CoAgAl$_2$ intermetallic (P4/mmm), +2% uniaxial strain along [001] / LDA / density of states within about 0.2 eV of the Fermi level 0.475 states/eV per atom / mean Fermi velocity 4.549 10⁵ m/s / spin polarisation near the Fermi level 0.91 % / largest spin moment on one atom 0.314 μB
scandium aluminum phosphide Sc$_2$AlP$_3$ (P$\bar{6}$m2), at 10 GPa / PBEsol / density of states within about 0.2 eV of the Fermi level 0.197 states/eV per atom
CoMn intermetallic (R$\bar{3}$m), +3.6% shear strain between [11-20] and [0001] / PBE (remark: doubtful: the cells may be in different spin or electronic states, so their differences needn't come from the stated change) / density of states within about 0.2 eV of the Fermi level 1.631 states/eV per atom / mean Fermi velocity 3.240 10⁵ m/s / spin polarisation near the Fermi level -2.69 % / largest spin moment on one atom 0.127 μB
CuNi$_2$AuSn$_2$ intermetallic (P$\bar{3}$m1) / PBE / density of states within about 0.2 eV of the Fermi level 0.332 states/eV per atom